Calculated properties

Q: What does r²SCAN+rVV10 give for a freestanding (101)-oriented ZrO2 thin film 8 cation layers thick, cut from the ferroelectric orthorhombic Pca2_1 phase (polar axis: c, adsorbed HF: 3 per face, cell area: 37 Å²) (remark: not checked against measurements; includes the effect of the field from its faces' net charge; it may have no barrier to the lower form; only metastable)?
A: The excess stress per surface in the direction of the 5.06 Å cell edge (positive values tensile) is -1.41 N/m, the surface excess stress per side of the slab, at right angles to the 5.06 Å cell axis (negative if compressive) is -1.09 N/m and the magnitude of the shear component of the excess stress per face along the 5.06 Å axis is 0.57 N/m.